1. MnRhGe [Pnma, no. 62]: r2SCAN meta-GGA average atomic basin volume of manganese from Bader analysis 11.8 Å^3, average atomic basin volume of rhodium from Bader analysis 17.9 Å^3, average atomic basin volume of germanium from Bader analysis 15.0 Å^3
2. KAgCd₂Cl₆ [C2/c, no. 15]: r²SCAN+rVV10 Cl 3p orbital occupancy per atom 5.7, occupied Cl 3p band center relative to the valence band maximum -2.32 eV
3. Na₃ZnF₆ [P2₁/c, no. 14]: r2SCAN meta-GGA closest Zn–F contact distance 1.86 angstrom, closest Na–F contact distance 2.22 angstrom
4. GdCrVO₆ [Cc, no. 9]: r²SCAN+U DOS effective mass m_d* of the conduction band 7.3 m_e, effective density of states for electrons at T = 300 K 4.9e+20 cm^-3, splitting between the lowest CB and the next like-spin CB 0.00 eV, ΔE from CBM to opposite-spin CBM 0.85 eV, hole effective mass m_h* 8.5 m_e, DOS effective mass m*_DOS (holes) 8.7 m_e